YPd2Si (#62), r2SCAN-relaxed structure, c < b < a / r2SCAN + Boltzmann transport with a constant mean free path (remark: this method missed its lab check; the bands' parts of the mean Hall coefficient nearly cancel, so unequal scattering could change even its sign; so anisotropic that a polycrystal's value can lie far from the mean) / ordinary weak-field Hall coefficient at 295 K (negative if electron-like) (field along a): -2.92 ×10⁻¹⁰ m³/C / ordinary weak-field Hall coefficient at 295 K (negative if electron-like) (field along b): 2.58 ×10⁻¹⁰ m³/C / ordinary weak-field Hall coefficient at 295 K (negative if electron-like) (field along c): -7.87 ×10⁻¹⁰ m³/C / ordinary weak-field Hall coefficient at 295 K (negative if electron-like) (averaged over directions): -2.73 ×10⁻¹⁰ m³/C
AgAuCd2 (#225), r²SCAN geometry / r2SCAN+SOC + Boltzmann transport with a constant relaxation time (remark: the same calculation in r2SCAN missed its lab check on Hall coefficients for a constant mean free path; the lattice has imaginary phonons at 295 K in one or more functionals) / ordinary weak-field Hall coefficient at 295 K (negative if electron-like): 0.341 ×10⁻¹⁰ m³/C
BaAg (#62), structure optimized with r2SCAN, axes chosen so that a > c > b / r2SCAN+SOC + Boltzmann transport with a constant mean free path (remark: the same calculation in r2SCAN missed its lab check; the mean Hall coefficient's sign depends on the scattering that is assumed) / ordinary weak-field Hall coefficient at 295 K (negative if electron-like) (field along a): 0.379 ×10⁻¹⁰ m³/C / ordinary weak-field Hall coefficient at 295 K (negative if electron-like) (field along b): -6.22 ×10⁻¹⁰ m³/C / ordinary weak-field Hall coefficient at 295 K (negative if electron-like) (field along c): 0.090 ×10⁻¹⁰ m³/C / ordinary weak-field Hall coefficient at 295 K (negative if electron-like) (averaged over directions): -1.92 ×10⁻¹⁰ m³/C
YCu2Si2 (I4/mmm), r2SCAN structure / HSE06 + Boltzmann transport with a constant relaxation time (remark: the same calculation in r2SCAN missed its lab check on Hall coefficients for a constant mean free path) / ordinary weak-field Hall coefficient at 295 K (negative if electron-like) (field along a): 1.63 ×10⁻¹⁰ m³/C / ordinary weak-field Hall coefficient at 295 K (negative if electron-like) (field along c): 0.492 ×10⁻¹⁰ m³/C / ordinary weak-field Hall coefficient at 295 K (negative if electron-like) (averaged over directions): 1.25 ×10⁻¹⁰ m³/C
orthorhombic PdSi, at the r2SCAN equilibrium geometry, lattice constants ordered b < a < c / r2SCAN + Boltzmann transport with a constant relaxation time (remark: this method missed its lab check on Hall coefficients for a constant mean free path) / ordinary weak-field Hall coefficient at 295 K (negative if electron-like) (field along a): 0.547 ×10⁻¹⁰ m³/C / ordinary weak-field Hall coefficient at 295 K (negative if electron-like) (field along b): -3.00 ×10⁻¹⁰ m³/C / ordinary weak-field Hall coefficient at 295 K (negative if electron-like) (field along c): 0.553 ×10⁻¹⁰ m³/C / ordinary weak-field Hall coefficient at 295 K (negative if electron-like) (averaged over directions): -0.632 ×10⁻¹⁰ m³/C
Sr5Sn3 (I4/mcm), r2SCAN structure / r2SCAN+SOC + Boltzmann transport with a constant mean free path (remark: the same calculation in r2SCAN missed its lab check; the structure isn't fully relaxed; its Fermi surface is small, so slight doping could change this greatly; a component's sign depends on the scattering that is assumed) / ordinary weak-field Hall coefficient at 295 K (negative if electron-like) (field along a): -100 ×10⁻¹⁰ m³/C / ordinary weak-field Hall coefficient at 295 K (negative if electron-like) (field along c): -47.3 ×10⁻¹⁰ m³/C / ordinary weak-field Hall coefficient at 295 K (negative if electron-like) (averaged over directions): -82.7 ×10⁻¹⁰ m³/C
CaPb (P4/mmm), r2SCAN structure / r2SCAN + Boltzmann transport with a constant mean free path (remark: this method missed its lab check; the lattice has imaginary phonons at 295 K in one or more functionals; the mean Hall coefficient's sign depends on the scattering that is assumed; so anisotropic that a polycrystal's value can lie far from the mean) / ordinary weak-field Hall coefficient at 295 K (negative if electron-like) (field along a): 2.66 ×10⁻¹⁰ m³/C / ordinary weak-field Hall coefficient at 295 K (negative if electron-like) (field along c): -1.01 ×10⁻¹⁰ m³/C / ordinary weak-field Hall coefficient at 295 K (negative if electron-like) (averaged over directions): 1.44 ×10⁻¹⁰ m³/C
Zr3NiO (#63), r2SCAN-optimized geometry with lattice parameters a < c < b / r2SCAN+SOC + Boltzmann transport with a constant mean free path (remark: the same calculation in r2SCAN missed its lab check; a component's sign depends on the scattering that is assumed) / ordinary weak-field Hall coefficient at 295 K (negative if electron-like) (field along a): -1.84 ×10⁻¹⁰ m³/C / ordinary weak-field Hall coefficient at 295 K (negative if electron-like) (field along b): -3.52 ×10⁻¹⁰ m³/C / ordinary weak-field Hall coefficient at 295 K (negative if electron-like) (field along c): 0.576 ×10⁻¹⁰ m³/C / ordinary weak-field Hall coefficient at 295 K (negative if electron-like) (averaged over directions): -1.60 ×10⁻¹⁰ m³/C
Lu4NiGa12 (#229), r²SCAN geometry / r2SCAN+SOC + Boltzmann transport with a constant mean free path (remark: the same calculation in r2SCAN missed its lab check; the mean Hall coefficient's sign depends on the scattering that is assumed) / ordinary weak-field Hall coefficient at 295 K (negative if electron-like): 0.954 ×10⁻¹⁰ m³/C
SrGa2H2 (#164), r²SCAN geometry / HSE06 + Boltzmann transport with a constant mean free path (remark: the same calculation in r2SCAN missed its lab check; its Fermi surface is small, so slight doping could change this greatly; the mean Hall coefficient's sign depends on the scattering that is assumed) / ordinary weak-field Hall coefficient at 295 K (negative if electron-like) (field along a): -248 ×10⁻¹⁰ m³/C / ordinary weak-field Hall coefficient at 295 K (negative if electron-like) (field along c): 157 ×10⁻¹⁰ m³/C / ordinary weak-field Hall coefficient at 295 K (negative if electron-like) (averaged over directions): -113 ×10⁻¹⁰ m³/C
TaOsTe4 (#31), r2SCAN-optimized geometry with lattice parameters a < b < c / r2SCAN+SOC + Boltzmann transport with a constant relaxation time (remark: the same calculation in r2SCAN missed its lab check on Hall coefficients for a constant mean free path; without dispersion, so weakly bound layers or chains may lie too far apart; so anisotropic that a polycrystal's value can lie far from the mean) / ordinary weak-field Hall coefficient at 295 K (negative if electron-like) (field along a): -12.3 ×10⁻¹⁰ m³/C / ordinary weak-field Hall coefficient at 295 K (negative if electron-like) (field along b): 23.2 ×10⁻¹⁰ m³/C / ordinary weak-field Hall coefficient at 295 K (negative if electron-like) (field along c): 3.30 ×10⁻¹⁰ m³/C / ordinary weak-field Hall coefficient at 295 K (negative if electron-like) (averaged over directions): 4.75 ×10⁻¹⁰ m³/C
hexagonal NiSb, r²SCAN geometry / r2SCAN + Boltzmann transport with a constant mean free path (remark: this method missed its lab check; the mean Hall coefficient's sign depends on the scattering that is assumed; the bands' parts of the mean Hall coefficient nearly cancel, so unequal scattering could change even its sign) / ordinary weak-field Hall coefficient at 295 K (negative if electron-like) (field along a): 0.639 ×10⁻¹⁰ m³/C / ordinary weak-field Hall coefficient at 295 K (negative if electron-like) (field along c): -0.994 ×10⁻¹⁰ m³/C / ordinary weak-field Hall coefficient at 295 K (negative if electron-like) (averaged over directions): 0.095 ×10⁻¹⁰ m³/C
LuIrGe (Pnma), r2SCAN structure, axes b < a < c / r2SCAN + Boltzmann transport with a constant relaxation time (remark: this method missed its lab check on Hall coefficients for a constant mean free path; the mean Hall coefficient's sign depends on the scattering that is assumed) / ordinary weak-field Hall coefficient at 295 K (negative if electron-like) (field along a): 9.83 ×10⁻¹⁰ m³/C / ordinary weak-field Hall coefficient at 295 K (negative if electron-like) (field along b): 4.50 ×10⁻¹⁰ m³/C / ordinary weak-field Hall coefficient at 295 K (negative if electron-like) (field along c): -4.24 ×10⁻¹⁰ m³/C / ordinary weak-field Hall coefficient at 295 K (negative if electron-like) (averaged over directions): 3.37 ×10⁻¹⁰ m³/C
Ni2AuSn4 (#166), r²SCAN geometry / PBEsol + Boltzmann transport with a constant relaxation time (remark: the same calculation in r2SCAN missed its lab check on Hall coefficients for a constant mean free path; the mean Hall coefficient's sign depends on the scattering that is assumed; so anisotropic that a polycrystal's value can lie far from the mean) / ordinary weak-field Hall coefficient at 295 K (negative if electron-like) (field along a): 1.19 ×10⁻¹⁰ m³/C / ordinary weak-field Hall coefficient at 295 K (negative if electron-like) (field along c): 0.350 ×10⁻¹⁰ m³/C / ordinary weak-field Hall coefficient at 295 K (negative if electron-like) (averaged over directions): 0.908 ×10⁻¹⁰ m³/C
ZrP2 (#62), at the r2SCAN equilibrium geometry, lattice constants ordered b < a < c / HSE06 + Boltzmann transport with a constant relaxation time (remark: the same calculation in r2SCAN missed its lab check on Hall coefficients for a constant mean free path; the mean Hall coefficient's sign depends on the scattering that is assumed; so anisotropic that a polycrystal's value can lie far from the mean) / ordinary weak-field Hall coefficient at 295 K (negative if electron-like) (field along a): 35.7 ×10⁻¹⁰ m³/C / ordinary weak-field Hall coefficient at 295 K (negative if electron-like) (field along b): -22.9 ×10⁻¹⁰ m³/C / ordinary weak-field Hall coefficient at 295 K (negative if electron-like) (field along c): 11.2 ×10⁻¹⁰ m³/C / ordinary weak-field Hall coefficient at 295 K (negative if electron-like) (averaged over directions): 7.99 ×10⁻¹⁰ m³/C
MgRuSn4 (I4/mcm), r2SCAN structure / PBEsol + Boltzmann transport with a constant mean free path (remark: the same calculation in r2SCAN missed its lab check; the mean Hall coefficient's sign depends on the scattering that is assumed; so anisotropic that a polycrystal's value can lie far from the mean) / ordinary weak-field Hall coefficient at 295 K (negative if electron-like) (field along a): -15.7 ×10⁻¹⁰ m³/C / ordinary weak-field Hall coefficient at 295 K (negative if electron-like) (field along c): -25.4 ×10⁻¹⁰ m³/C / ordinary weak-field Hall coefficient at 295 K (negative if electron-like) (averaged over directions): -18.9 ×10⁻¹⁰ m³/C